Calculated properties

| Crystal | Space group | System | Theory | Result |
|---|---|---|---|---|
| Au₆Ag₁₅Zn₁₁Ni | No. 8 | - | r2SCAN meta-GGA | density of states within about 0.4 eV of the Fermi energy 0.281 states/eV per atom |
| Mg₂RhAu | No. 225 | substitutional Cu impurity at the Rh site, 1/8 substitution | WC | density of states within about 0.4 eV of the Fermi energy 0.402 states/eV per atom |
| Co₃NiCu₂ | No. 6 | - | BLYP | density of states within about 0.4 eV of the Fermi energy 1.168 states/eV per atom; spin polarisation near the Fermi level -72.16 %; maximum local spin moment 1.650 μ_B |
| SrNiSn3 | I4mm | Ca substituting for Sr, 1 in 5 | r2SCAN meta-GGA | density of states within about 0.4 eV of the Fermi energy 0.335 states/eV per atom |
| Y₂PdCu₃Ga₄ | No. 21 | - | HISS | density of states within about 0.4 eV of the Fermi energy 0.386 states/eV per atom |
| Au₂InSn₃ | No. 187 | neutral In-on-Au antisite (next to 1 Au, 1 In and 6 Sn), calculated in a cell of 36 atoms | r2SCAN meta-GGA | density of states within about 0.4 eV of the Fermi energy 0.401 states/eV per atom |
| Zr₄Zn₂In₅ | No. 10 | neutral Zr vacancy defect (13-fold site), calculated in a cell of 33 atoms | r2SCAN meta-GGA | density of states within about 0.4 eV of the Fermi energy 0.486 states/eV per atom |
| ScCo₄Au | No. 216 | - | vdW-DF2 | density of states within about 0.4 eV of the Fermi energy 1.328 states/eV per atom; spin polarisation near the Fermi level -74.37 %; maximum local spin moment 1.518 μ_B |
| La₅Si₂Sb | No. 69 | neutral Sb vacancy defect, calculated in a cell of 32 atoms | DFT (PBEsol) | density of states within about 0.4 eV of the Fermi energy 1.192 states/eV per atom |
| Ti₆GaSn₂ | No. 157 | neutral Ga-on-Sn antisite, calculated in a cell of 27 atoms | r2SCAN meta-GGA | density of states within about 0.4 eV of the Fermi energy 0.912 states/eV per atom |
| Pt₂Te₃ | No. 166 | - | LAK | density of states within about 0.4 eV of the Fermi energy 0.281 states/eV per atom |
| TiPt₅P | No. 123 | substitutional Te impurity at the P site, 1/4 substitution | r2SCAN meta-GGA | density of states within about 0.4 eV of the Fermi energy 0.645 states/eV per atom |
| Cu₃BiSe₄ | No. 31 | - | DFT-LDA | density of states within about 0.4 eV of the Fermi energy 0.612 states/eV per atom |
| MgPt₄Ni₂Pd₂ | No. 44 | - | HSE06 hybrid DFT | density of states within about 0.4 eV of the Fermi energy 0.395 states/eV per atom; spin polarisation near the Fermi level -14.21 %; maximum local spin moment 1.448 μ_B |
| Sr2CaCu3O6 | C2/m | - | rev-vdW-DF2 | density of states within about 0.4 eV of the Fermi energy 0.204 states/eV per atom |
| Mg₁₅Y | No. 187 | - | DFT-LDA | density of states within about 0.4 eV of the Fermi energy 0.505 states/eV per atom |
| Au₅Sn₂Sb₂ | No. 12 | - | r²SCAN+SOC | density of states within about 0.4 eV of the Fermi energy 0.373 states/eV per atom |
| NbPt5Pd2 | I4/mmm | - | optB88-vdW | density of states within about 0.4 eV of the Fermi energy 0.864 states/eV per atom |
| TaW₂MoAs₆ | No. 8 | neutral W-on-As antisite (next to 1 Mo and 3 W), calculated in a cell of 30 atoms | HSE06 hybrid DFT | density of states within about 0.4 eV of the Fermi energy 0.303 states/eV per atom |
| Mg₄In₄Sn | No. 139 | - | r²SCAN+rVV10 | density of states within about 0.4 eV of the Fermi energy 0.373 states/eV per atom |
| YFeC | No. 131 | substitutional Sr impurity at the Y site, 1/8 substitution | r2SCAN meta-GGA | density of states within about 0.4 eV of the Fermi energy 0.624 states/eV per atom; spin polarisation near the Fermi level -42.42 %; maximum local spin moment 2.060 μ_B |
| Hf2TaNbGe2 | Immm | Sc substituting for Hf, 1 in 10 | HSE06 hybrid DFT | density of states within about 0.4 eV of the Fermi energy 0.396 states/eV per atom |
| MgLaCuGa | No. 216 | neutral La-on-Mg antisite, calculated in a cell of 32 atoms | DFT (PBEsol) | density of states within about 0.4 eV of the Fermi energy 0.495 states/eV per atom |
| AlB₂ (aluminium diboride) | No. 191 | substitutional O impurity at the B site, 6.25% O doping | HSE06 hybrid DFT | density of states within about 0.4 eV of the Fermi energy 0.108 states/eV per atom |